With r²SCAN+rVV10, we obtain for Ni2MnNbSb2 (P-4m2, tetragonal) a V/N of 17.5 Å³/atom.
With DFT-r2SCAN, we obtain for Cu2PbO4 (I4_1/a, tetragonal) a spin polarisation of the current along its most favourable direction of 0.0 %, a maximal altermagnetic spin-splitting energy of 0.00 eV, an average altermagnetic (AM) splitting of opposite-spin bands of 0.000 eV and an energy gain of the most stable altermagnetic configuration over the lowest non-altermagnetic one of -7.4 meV per magnetic atom.
With DFT-PBE, we obtain for Ni3Ti2LiSb3 (Imm2, orthorhombic) (no spin) a mass per unit volume of 6.84 g/cm³ and an atomization energy per atom of 4.45 eV per atom.
With DFT-r2SCAN, we obtain for Sr2CuGaO3S (P4/nmm) a magnetic moment per atom of 0.00 μ_B/atom.
Calculations on Sc2BaOF6 (Amm2, orthorhombic) with DFT-r2SCAN yield a calculated energy gap of 5.53 eV.
With DFT-PBE, we obtain for UAuP (P63/mmc) a largest local moment of 2.34 μB, a volume magnetization μ_0M of 0.00 T, a magnitude of the spin polarization at the Fermi level of 0.0 % and an energy gain of the FM state over the most stable alternative spin configuration of -20 meV per magnetic atom.
Calculations on BeLiB3N4 (R3m, rhombohedral) with r²SCANh yield a mass per unit volume of 2.18 g/cm³.
Calculations on Mn2HfSi2 (Pbcm, orthorhombic) with DFT-r2SCAN yield a V/N of 13.8 Å³/atom.
Calculations on cesium tetrafluoroaurate (P4/mbm, tetragonal) with DFT-r2SCAN yield a V/N of 21.5 Å³/atom.
With r²SCAN+U, we obtain for lithium iron(III) oxide (C2/m, monoclinic) a calculated minimum direct band gap of 2.43 eV.
With DFT-r2SCAN, we obtain for KFeBr3 (Pnma) a formation energy from the elements of -1.24 eV per atom.
With DFT-HSE06, we obtain for IrRbF4 (C2/c, monoclinic) a calculated energy gap of 3.22 eV.
With r²SCAN+rVV10, we obtain for LaThBi (I4/mmm) a mass per unit volume of 9.73 g/cm³, an atomization energy per atom of 5.19 eV per atom and an electronic density of states at the Fermi level N(E_F) of 0.826 per eV per atom.
Calculations on hexagonal mercury(II) oxide with r²SCAN+rVV10 yield a mass per unit volume of 11.21 g/cm³, an E_hull (compound itself excluded from the hull) of -413 meV/atom and an atomization energy per atom of 2.24 eV per atom. Experiment gives it a density of 11.14 g/cm³ (trigonal). Experiment gives HgO (rhombic, Pnma) a cohesive energy of 2.0619 eV per atom (0 K).
Calculations on Cu3Ac3Sb4 (I-43d, cubic) with DFT-r2SCAN yield a mass per unit volume of 8.62 g/cm³, an E_hull (compound itself excluded from the hull) of 23 meV/atom and an atomization energy per atom of 4.15 eV per atom.
With r²SCAN+rVV10, we obtain for Cs5Te3 (I4/m, tetragonal) a V/N of 47.7 Å³/atom.
With DFT-PBE, we obtain for Li5Mn7Ge4 (P-43m) a formation energy from the elements of -0.14 eV per atom.
With DFT-r2SCAN, we obtain for Ir4Rh3Fe9 (Pm-3m, cubic) a largest local moment of 3.35 μB, a magnitude of the spin polarization at the Fermi level of 70 % and an energy gain of the FM state over the most stable alternative spin configuration of 28 meV per magnetic atom.
With DFT-PBE, we obtain for TaCr2 (Fd-3m) a bulk modulus of 243 GPa.
With DFT-r2SCAN, we obtain for LiMn4AsS3 (P3m1) a formation energy from the elements of -0.94 eV per atom.
With DFT-r2SCAN, we obtain for Ba2Mn2Sn3Sb2 (P4mm) a magnetic moment per atom of 0.00 μ_B/atom.
With DD-r²SCANH with spin-orbit coupling, we obtain for alpha-NaFeO2-type HfSrN2 a calculated energy gap of 1.25 eV.
With DFT-r2SCAN, we obtain for InZrGeTe (P4/nmm, tetragonal) a formation energy from the elements of -0.64 eV per atom.
With r²SCAN+U, we obtain for manganese(II) sulfate (P-1, triclinic) a formation energy from the elements of -1.83 eV per atom. In experiments on MnSO4 (Cmcm), the formation enthalpy is -254.6 kcal/mol (298 K, evaluated from literature data).
Calculations on Au2BaO4 (I4_1/a, tetragonal) with DFT-r2SCAN yield a mass per unit volume of 9.19 g/cm³, an E_hull (compound itself excluded from the hull) of -230 meV/atom and an atomization energy per atom of 4.11 eV per atom.
With r²SCAN+U, we obtain for VPdCsF6 (Imma, orthorhombic) a formation energy from the elements of -2.64 eV per atom.
With r²SCAN+U, we obtain for VCrO5 (P4/n, tetragonal) a V/N of 12.6 Å³/atom.
With DFT-r2SCAN, we obtain for CuCs3O3 (P-1, triclinic) (no spin) a V/N of 22.8 Å³/atom.
Calculations on Nb2B3Br15 (P3, trigonal) with DFT-HSE06 yield a calculated energy gap of 1.57 eV.
With G₀W₀@r²SCAN, we obtain for Li2CsBS3 (Pnma, orthorhombic) an offset of the lowest direct bandgap above the fundamental bandgap in one-shot GW before excitonic corrections of 0.09 eV.
Calculations on Ta2ZrUN4 (P-3m1, trigonal) with DFT-r2SCAN yield a mass per unit volume of 13.16 g/cm³, an E_hull (compound itself excluded from the hull) of 102 meV/atom, an atomization energy per atom of 7.25 eV per atom and an electronic density of states at the Fermi level N(E_F) of 0.36 per eV per atom.
Calculations on strontium ferromolybdate (P2_1/c, monoclinic) with r²SCAN+U yield a formation energy from the elements of -2.55 eV per atom.